| Formula | Space group | System | Method | Remark | Result |
|---|---|---|---|---|---|
| BaCu2MgP2 | P-3m1, trigonal | +1% biaxial strain in the (11-20) plane | r2SCAN+SOC | - | N(E) within ~0.2 eV of EF 0.088 states/eV per atom |
| LiTe2Y | P3m1, trigonal | - | PBEsol | - | ε(0) 13.8 |
| Mg2In3GaO8 | R-3m | -3.6% biaxial strain in the (11-20) plane | MACE-MPA-0 (machine-learned potential) | - | strain energy 25.06 meV/atom; average in-plane stress (σxx + σyy)/2 (tensile > 0) -8.998 GPa |
| BiSSbSeTe | Cm, monoclinic | +2% biaxial strain in the (100) plane, other dimensions held | rVV10 | without LO-TO splitting | top zone-centre optical mode 205 1/cm |
| BaLiSr | I4mm, tetragonal | - | HISS | - | V/N 50.0 A^3/atom |
| Pb2Zn3S2Te3 | R3m | - | PET-OMat-S (machine-learned potential) | - | V/N 31.7 A^3/atom |
| Li2Tl2STe3 | C2 | - | MACE-MPA-0 (machine-learned potential) | - | ΔHf -0.51 eV per atom |
| Ni6SnTa | P4/mmm, tetragonal | - | r²SCAN | - | lowest optical-branch frequency at the BZ center (negative for an imaginary mode) 116.5 1/cm |
| CaCu3Ti2 | P4/mmm, tetragonal | on the lattice of CaTi2Ir3 | r²SCAN | - | N(E) within ~0.2 eV of EF 0.700 states/eV per atom; spin polarization near the Fermi level -0.90 %; highest spin magnetic moment among all atomic sites 0.607 Bohr magnetons |
| Br6GaRb2Sc | R-3, rhombohedral | - | vdW-DF3-opt1 | doubtful: the cell is unstable against strain in DFT | elastic constant C11 29.81 GPa; elastic constant C12 23.73 GPa; elastic constant C13 15.45 GPa; elastic constant C33 21.05 GPa; elastic constant C44 -5.70 GPa |
| Mg4O5Se3 | R3, rhombohedral | - | r²SCAN | - | electron effective mass 1.15 m₀ |
| Ga2NbO8Ta | P2, monoclinic | - | HSEsol+SOC | - | lowest optical-branch frequency at the BZ center (negative for an imaginary mode) 132.8 1/cm |
| YCr2GeSi | I4mm | - | PET-OMat-S (machine-learned potential) | not the ground state | lowest optical-branch frequency at the BZ center (negative for an imaginary mode) -71.00 1/cm |
| CaMnF6 | R-3 | -4.5% uniaxial strain along [0001], other dimensions held | r²SCAN | without LO-TO splitting | top zone-centre optical mode 636 1/cm |
| Be3Cd2S3Se2 | Imm2, orthorhombic | - | PBEsol | - | V/N 19.0 A^3/atom |
| AsBr5Cs2 | I4mm, tetragonal | - | PBEsol | - | ε(0) 7.3 |
| γ-iron disilicide | - | +1% biaxial strain in the (111) plane, other dimensions held | HSEsol | without LO-TO splitting | top zone-centre optical mode 323 1/cm |
| 2H-aluminum phosphide | - | -1% biaxial strain in the (0001) plane | r²SCAN | - | strain energy 2.663 meV/atom; average in-plane stress (σxx + σyy)/2 (tensile > 0) -2.131 GPa |
| C3Hf2W | P-3m1, trigonal | - | PBEsol | - | N(E) within ~0.2 eV of EF 0.242 states/eV per atom; GH 211.4 GPa; E_Hill 512.1 GPa; elastic constant C11 562.8 GPa; elastic constant C12 141.3 GPa; elastic constant C13 177.6 GPa |
| Ag3Nb | P4/nmm, tetragonal | - | LDA | - | ΔHf 0.15 eV per atom |
| Ag2SrTe2 | P-3m1, trigonal | - | LDA | doubtful | relative permittivity εr (electronic contribution, averaged over directions) 10.19; long-wavelength index of refraction (isotropic average) 3.193 |
| Al3As2GaP2 | P3m1, trigonal | - | r²SCAN | without LO-TO splitting | top zone-centre optical mode 444 1/cm |
| GeSe3Sn2 | P3m1, trigonal | -1.6% biaxial strain in the (11-20) plane | LDA | - | strain energy 4.303 meV/atom; average in-plane stress (σxx + σyy)/2 (tensile > 0) -1.606 GPa |
| Ca2InPt | P4/mmm, tetragonal | - | rev-vdW-DF2 | - | ΔHf -0.68 eV per atom |